Computed values

Compound, Case, Method, Remark, "Magnitude of the negative IR difference peak per cell, as the intensity of one line of equal height [km/mol]"
α-cristobalite SiO2(101) with 4.9 single silanols per nm², "loss peak (mostly the symmetric C-H stretch of CH3 bonded to Si) in the infrared difference spectrum (after less before, reacting groups only, field normal to the surface, 20 cm-1 line width) of the step O-SiMe3* + InMe3 → O-InMe2* + SiMe4 (earlier: SiMe3(NMe2) binds at O-H and loses NMe2 as HNMe2), 1.6 nm² cell", r²SCAN+rVV10, not checked against measurements; the product may have lower forms, 2.0
"amine-functionalized monoclinic HfO₂(001) (3.8 bridging NH₂ per nm², 3.8 bridging OH per nm²)", "loss peak (mostly the scissor of NH2 bonded to two Hf) in the infrared difference spectrum (after less before, reacting groups only, field normal to the surface, 20 cm-1 line width) of the step N-H* + SiMe3(NMe2) → N-SiMe3* + HNMe2, A_cell = 1.1 nm²", r²SCAN+rVV10, not checked against measurements; the product may have lower forms, 24
amorphous InGaZnO4 with 6.9 OH per nm², "loss peak (mostly the antisymmetric C-H stretch of CH3 bonded to N; the lower in wavenumber of 2 such) in the infrared difference spectrum (after less before, reacting groups only, field normal to the surface, 20 cm-1 line width) of the step O-H* + O-SiMe2(NMe2)* → (O)2SiMe2* + HNMe2 (earlier: SiMe2(NMe2)2 binds at O-H and loses NMe2 as HNMe2), 1.2 nm² cell", r²SCAN+rVV10, "not checked against measurements; one small patch, and a learned potential made the glass; the product may have lower forms", 14
H:Si₀.₅Ge₀.₅(100)-2×1 with both atoms of every dimer singly H-terminated, "loss peak (mostly the Si-H stretch of SiH bonded to three Ge) in the infrared difference spectrum (after less before, reacting groups only, field normal to the surface, 20 cm-1 line width) of the step Si-H* + SiMe3(NMe2) → Si-SiMe3* + HNMe2, A_cell = 1.2 nm²", r²SCAN+rVV10, not checked against measurements; one random arrangement of the alloy; the product may have lower forms, 18
β-Si3N4(0001) with 6.0 NH2 and 6.0 NH per nm², "loss peak (mostly the bend of NH bonded to two Si) in the infrared difference spectrum (after less before, reacting groups only, field normal to the surface, 20 cm-1 line width) of the step Ru(dmbd)(CO)3 → Ru(dmbd)(CO)2* + CO (dmbd = 2,3-dimethylbutadiene), 1.5 nm² cell", r²SCAN+rVV10, not checked against measurements; the product may have lower forms, 25